First-principles data

crystal  symmetry  system  method  remark  work function [eV]  observed
CoNiSi4  P4/mmm  (101) surface, 6.2 Å film  LDA  -  5.12  -
InSb3Te6  -  Bi on the Te site (site 5 of 6) in a sheet, 1 of 12 replaced  PBEsol  doubtful  4.60  -
TiAl4  -  (100) film, t_film ≈ 11 Å, surface ∥ parent {210}_cubic, outermost Al → Ag  PBE  -  4.37  -
TaNbW2O8 (010)  Cmm2  slab thickness = 10.5 Å  r2SCAN  -  4.40  -
full-Heusler Co2FeAl (110)  -  slab thickness = 8.0 Å  PBEsol  -  4.86  -
titanium monoselenide (TiSe)  Pnma  (001) surface, slab thickness = 9.4 Å  LDA  -  4.14  -
NiCu6  C2/m  (100) surface, 4.2 Å film  PBE  -  4.70  -
TiTaNb2C4 (110)  P4mm  slab thickness = 4.4 Å  r2SCAN  -  3.35  -
Fe2Co  -  (010) film, approximately 8 Å thick, {110} in cubic notation  PBEsol  -  5.02  -
iron rhodium (FeRh)  -  (110) film, thickness ≈ 11 Å, Mg substituted for the outermost Fe  PBE  -  4.18  -
alpha-AgF2  Pbca  sheet, 1 layer  PBE+D3(BJ)  -  7.07  -
L12 Ni3Fe (111)  -  slab thickness = 8.2 Å  revPBE  -  4.86  -
Ru2PtNi  P4mm  (110) surface, 3.8 Å film  PBE  -  5.15  -
PdAuSn8 (010)  C222  slab thickness = 17.6 Å  PBE  -  3.99  -
L12 Ni3Mn  Pm-3m  (111) surface, 8.1 Å film  PW91  -  4.55  -
Cu  Fm-3m  (111) surface, 16.5 Å film  PBEsol+D3(BJ)  -  4.94  work function 4.94 eV (single crystal, (111) face, clean surface)
orthorhombic palladium monogermanide (001)  -  slab thickness = 9.5 Å  r2SCAN  -  4.65  -
indium (In)  -  (001) film, thickness ≈ 13 Å, Sb substituted for the outermost In  PBE  -  4.57  -
Sn5SSe4 (11-20)  R-3m  slab thickness = 6.3 Å  LDA  -  4.36  -
hexagonal nickel selenide (10-10)  -  slab thickness = 15.8 Å  PBEsol  -  5.08  -
hcp Al  P63/mmc  (10-10) surface, 9.8 Å film  PBEsol  -  4.17  Al (phase not stated): work function 4.25 eV (in vacuum)
InAu2Bi (11-20)  P-6m2  slab thickness = 4.4 Å  PBEsol  -  4.19  -
FeCo2  Cmcm  (001) surface, 10.2 Å film  r2SCAN  -  5.02  -
BiSb3Se6  -  neutral Se vacancy (site 4 of 6) in a sheet, 20-atom cell  PBEsol  -  4.74  -